Simulation summary

## elementary step CH2CHCH* + * → CHCHCH* + H* on Mo(110)
non-spin-polarized r²SCAN+rVV10//rev-vdW-DF2 results
remark: the same calculation in rev-vdW-DF2 missed its lab check; these minima needn't be the lowest
forward barrier height from the neighbouring reactant-side minimum to the transition state: 0.350 eV
transition-state energy relative to the local minimum just after it on the reaction path: 0.730 eV